{"compound": "RePC", "space_group": "Pmm2", "method": "MACE-MPA-0 (machine-learned potential)", "energy of formation [eV per atom]": 0.47}
{"compound": "cupric oxide", "space_group": "P4/nmm", "method": "rev-vdW-DF2", "density [g/cm³]": 5.591, "mean distance to the nearest neighbour [Å]": 1.946, "lattice constant a [Å]": 3.839, "lattice constant c [Å]": 3.206, "mean distance from the Cu site to its 4 nearest neighbours [Å]": 1.946, "measured": "CuO (tenorite, C2/c): density 6.5 g/cm³ (mineral specific gravity)"}
{"compound": "fluorite titanium dioxide", "method": "DFT (PBE)", "bulk modulus [GPa]": 248, "measured": "TiO2 (rutile, P42/mnm): bulk modulus 217.1 GPa (isotropic polycrystalline average)"}
{"compound": "Pt3PdSi4", "space_group": "Pm", "system": "-1.5% [100] uniaxial strain", "method": "PET-OMAD-S (machine-learned potential)", "energy relative to the unstrained cell [meV/atom]": 1.159, "uniaxial stress, positive in tension [GPa]": -1.580}